Simulation summary

* orthorhombic Ti6Ge5 (space group Ibam, #72): r2SCAN resistivity at 300 K 173.5 μΩ cm
* Ca2CuGe2 (space group C2/m): r2SCAN resistivity at 300 K 30.6 μΩ cm